With DFT-HSE06, we obtain for Li at the Hf position (Li$_{\mathrm{Hf}}$) in Th3P4-type Hf$_{3}$N$_{4}$ (substitution level 1/12) (remark: doubtful) a M$_{tot}$ per cell of 0.250 Bohr magnetons and a maximum local spin moment of 0.033 Bohr magnetons.

Calculations on LiFeAl$_{2}$O$_{6}$(010) surface (space group C2/m) (8.4 Å thick film) with HISS (remark: not the ground state) yield an IP of 8.01 eV.

With DFT-PBEsol, we obtain for a neutral Br vacancy (V$_{\mathrm{Br}}$) in AcOBr (space group P4/nmm) (24-atom host supercell) a M$_{tot}$ per cell of 1 Bohr magnetons and a maximum local spin moment of 0.014 Bohr magnetons.

Calculations on a neutral Ga vacancy (V$_{\mathrm{Ga}}$) (next to 2 Ga) in Sr$_{3}$PdGa$_{3}$ (space group P-1) (28-atom host supercell) with DFT-PBEsol yield a density of states N(E) averaged over approximately E$_{F}$ ± 0.4 eV of 0.725 states/eV per atom.

Calculations on LaAuS$_{2}$(10-10) surface (space group R-3m) (7.7 Å thick film) with N12-SX yield a computed min. direct gap of 0.623 eV.

Calculations on Fe at the Zr position (Fe$_{\mathrm{Zr}}$) in ferroelectric orthorhombic ZrO$_{2}$ (substitution level 1/8) with DFT-r2SCAN yield a lattice parameter a of 5.280 angstrom, a cell parameter along the b axis of 5.006 angstrom, a lattice parameter c of 5.097 angstrom, a mean distance between the dopant and its 7 nearest neighbours of 2.126 angstrom and a relative change in volume per atom of -1.561 %.

Calculations on a neutral Li vacancy (V$_{\mathrm{Li}}$) in FrLiHgS$_{2}$ (space group I-4m2) (25-atom host supercell) with DFT-r2SCAN yield a computed widest band gap in the vicinity of the Fermi level of 1.598 eV and a computed electronic gap between occupied and empty levels of 0.000 eV.

Calculations on UFeGa (space group P-62m) with DFT-r2SCAN (remark: doubtful) yield a V/N of 17.1 Å3/atom.

Calculations on a neutral C interstitial defect (C$_{\mathrm{i}}$) in TiIn$_{3}$ (space group I4/mmm) (supercell size: 36 atoms, chemical potential limit: Ti-rich) with DFT-r2SCAN yield a ΔE$_{f}$ of 1.14 eV.

Calculations on neutral Pt on the Co site (Pt$_{\mathrm{Co}}$) in ZrCoPt$_{2}$ (space group I4/mmm) (36-atom host supercell) with DFT-r2SCAN yield a density of states N(E) averaged over approximately E$_{F}$ ± 0.4 eV of 0.467 states/eV per atom, a spin polarisation in the vicinity of the Fermi level of -27.77 %, a M$_{tot}$ per cell of 14.24 Bohr magnetons and a maximum local spin moment of 1.935 Bohr magnetons.

With DFT-r2SCAN, we obtain for Al substituting for Mn in MnCo2Ge (space group Fm-3m) (25% Al) a density of states N(E) averaged over approximately E$_{F}$ ± 0.4 eV of 0.341 states/eV per atom, a spin polarisation in the vicinity of the Fermi level of 47.28 %, a M$_{tot}$ per cell of 16.24 Bohr magnetons and a maximum local spin moment of 3.263 Bohr magnetons.

Calculations on Ti$_{4}$InSbN$_{2}$(11-20) surface (space group P-6m2) (7.9 Å thick film) with DFT-r2SCAN yield a surface energy of 1.51 J m⁻².

With DFT-HSE06, we obtain for a (0001) film of NbNi$_{3}$ (ca. 13 Å thick) a density of states N(E) averaged over approximately E$_{F}$ ± 0.2 eV of 0.301 states/eV per atom.

With r²SCAN+D3(BJ), we obtain for a sheet of SbSeCl (space group P3m1) (1 ML) a cleavage energy of 0.26 J m⁻².

With AM05, we obtain for neutral Ge on the Ag site (Ge$_{\mathrm{Ag}}$) (10-fold site) in Ag$_{5}$Ge$_{2}$O$_{6}$ (space group P-31m) (vs. pure elements, 39 atoms/cell) (remark: doubtful: it includes the strain energy of another functional's geometry) a ΔE$_{f}$ of -0.60 eV.

Calculations on Ru at the Fe position (Ru$_{\mathrm{Fe}}$) in FeCo$_{2}$ (space group P-3m1) (substitution level 1/12) with DFT-r2SCAN yield a lattice parameter a of 4.002 angstrom, a lattice parameter c of 4.905 angstrom, a mean distance between the dopant and its 8 nearest neighbours of 2.496 angstrom and a relative change in volume per atom of 0.769 %.

Calculations on Ir at the Pt position (Ir$_{\mathrm{Pt}}$) in LaPtAl (space group Pnma) (substitution level 1/8) with DFT-HSE06 yield a density of states N(E) averaged over approximately E$_{F}$ ± 0.4 eV of 0.344 states/eV per atom.

Calculations on La at the Mg position (La$_{\mathrm{Mg}}$) in Mg$_{2}$CdZn$_{2}$O$_{5}$ (space group I-4m2) (substitution level 1/10) with DFT-HSE06 (remark: doubtful: it includes the strain energy of another functional's geometry) yield a ΔE$_{sub}$ of -0.62 eV.

With DFT-r2SCAN, we obtain for Rb substituting for Ba in BaCaO2 (space group Pnma) (1 in 8) a lattice parameter a of 6.211 angstrom, a cell parameter along the b axis of 3.756 angstrom, a lattice parameter c of 12.16 angstrom, a mean distance between the dopant and its 7 nearest neighbours of 2.938 angstrom and a relative change in volume per atom of 0.725 %.

With BEEF-vdW, we obtain for Cu$_{2}$O(101) surface (space group P4$_{3}$2$_{1}$2) (10.5 Å thick film) (remark: doubtful: the cells may differ in a second way, such as a distortion that only some of them made, so their differences needn't come from the stated change) an IP of 5.23 eV. When Cu2O (Pn-3m) is measured, the ionisation energy is 5.15 eV (photoemission threshold).

With PBEsol+SOC, we obtain for neutral Cr on the Pd site (Cr$_{\mathrm{Pd}}$) in a sheet of CrPd$_{2}$O$_{6}$ (27-atom host supercell) a M$_{tot}$ per cell of 7.998 Bohr magnetons, a maximum local spin moment of 2.036 Bohr magnetons and a magnitude of the largest atomic orbital magnetic moment of 0.076 Bohr magnetons.

With DFT-r2SCAN, we obtain for Ca$_{3}$Mg$_{2}$Ag (space group P4/mmm) a lattice parameter a of 3.824 angstrom, a lattice parameter c of 11.92 angstrom, a density ρ of 2.637 g/cm^3, an average nearest-neighbor distance ⟨d$_{NN}$⟩ of 3.316 angstrom and a minimum nearest-neighbour distance of 3.234 angstrom.

Calculations on Ta$_{4}$Ga$_{2}$N (space group Pbam) with rev-vdW-DF2 (remark: doubtful: it includes the strain energy of another functional's geometry) yield a ΔH$_{f}$ of -0.54 eV per atom.

With DFT-r2SCAN, we obtain for MnSb$_{2}$ (space group Pa-3) a lowest optical phonon frequency at Γ (imaginary shown as negative) of 54.93 cm⁻¹.